{"compound": "Ca₃AlN₃", "space_group": "P4/mmm", "method": "PBEsol", "second-order elastic constant C33 [GPa]": 148.1, "second-order elastic constant C44 [GPa]": 33.92, "isotropic Poisson ratio (VRH)": 0.269, "polycrystalline longitudinal elastic wave velocity vl [km s⁻¹]": 6.950, "polycrystalline shear wave velocity [km s⁻¹]": 3.909, "θD from the mean sound velocity [K]": 515.9}
{"compound": "RbLiTiF₆", "space_group": "P312", "method": "r2SCAN", "formation energy [eV/atom]": -3.5}
{"compound": "Ti₂WAu", "space_group": "Ama2", "method": "PBEsol", "V/N [Å³/atom]": 16}
{"compound": "BiSb3Ge2O10", "space_group": "P1", "method": "PBEsol", "remark": "doubtful: the cell and its end members may not have kept one structure", "excess enthalpy over a mechanical mixture of Cmc21 Bi₂GeO₅ and Cmc21 Sb₂GeO₅ [meV per atom]": -1.484}
{"compound": "Hg2OS", "space_group": "Cm", "method": "LDA", "calculated energy band gap [eV]": 0.0}
{"compound": "BeCu2SnTe4", "space_group": "I-4", "method": "PBEsol+D3(BJ)", "V/N [Å³/atom]": 25}
{"compound": "Ni₆FeSb", "space_group": "Cmmm", "method": "PET-OMat-S (machine-learned potential)", "V/N [Å³/atom]": 12}
{"compound": "TaCu₂In", "space_group": "Fm-3m", "method": "HSE06", "second-order elastic constant C44 [GPa]": 77.18, "isotropic Poisson ratio (VRH)": 0.344, "polycrystalline longitudinal elastic wave velocity vl [km s⁻¹]": 4.411, "polycrystalline shear wave velocity [km s⁻¹]": 2.151, "θD from the mean sound velocity [K]": 289.1}